DFT results

Formula; Case; Theory; Remark; Result
H interstitial in amorphous In-Zn-O (In:Zn = 1:1); mean over sites, Fermi level at the conduction band minimum, against ½H2; HISS; "a learned potential made the glass; not checked against measurements"; formation energy (charge +1) -0.73 eV
bixbyite Y2O3; Si substitutional on Y, in its lowest form at each charge; r²SCAN; not checked against measurements; "relaxation volume (charge -1, Fermi level at the valence band top) -0.7 Å³; relaxation volume (charge -1, Fermi level at the conduction band bottom) -5.0 Å³; slope of the formation energy with tensile biaxial strain in the (001) plane (charge -1, Fermi level at the valence band top, minimum over orientations) -15 meV/%; slope of the formation energy with tensile biaxial strain in the (001) plane (charge -1, Fermi level at the valence band top, maximum over orientations) 25 meV/%; slope of the formation energy with tensile strain under uniaxial stress along [110] (charge -1, Fermi level at the valence band top, minimum over orientations) -65 meV/%; slope of the formation energy with tensile strain under uniaxial stress along [110] (charge -1, Fermi level at the valence band top, maximum over orientations) 85 meV/%"
TiN(100) (clean surface); N atom (bonded to N and 5 Ti of the surface) of adsorbed atomic N, coverage 0.86 per nm²; PBEsol ΔSCF on r²SCAN+rVV10 geometries; "its lab check passed, but had no case like this; a bond of the surface opens"; "core-level N 1s binding energy (from the Fermi level, calibrated to one measured line) 398.56 eV; core-level N 1s binding-energy shift (relative to the substrate's own line) 1.12 eV"
amorphous mixed oxide of indium, gallium and zinc in the atomic proportions 3:1:2; "O atom (neighbours In at 2.05 Å (which has 5 O), In at 2.08 Å (5 O), In at 2.20 Å (6 O); 2.98 Å from the defect) at an O vacancy (charge +2; the missing O was bonded to 1 In, 1 Ga and 2 Zn; nearest metals Zn at 2.0 Å, Zn at 2.3 Å, In at 2.6 Å, Ga at 2.6 Å and In at 3.3 Å)"; r²SCAN; "not checked against measurements; a learned potential made the glass; without the cell's charged background, about 0.2 eV higher per unit of positive charge; with the core hole its sign may differ"; "initial-state O 1s binding-energy shift (relative to its element's mean in the defect-free film) -0.25 eV; initial-state O 1s binding-energy shift (relative to the same atom without the defect) 0.45 eV"